{"formula": "ordered In₀.₂Ga₀.₂Al₀.₆Sb", "sg": "R3m, #160", "case": "+1.5% isotropic strain within the (0001) plane", "xc": "rMS-RPBEl", "computed minimum direct energy gap [eV]": 0.233}